formula  system  theory  remark  E_seg,min (from a bulk Ru substitutional site, negative if bound) [eV]
S impurity at the (11-21) symmetric tilt boundary with [1-100] tilt axis in hexagonal close-packed Ru  area per solute atom of 0.84 nm²  RPBE  the same calculation in r2SCAN missed its lab check  -1.26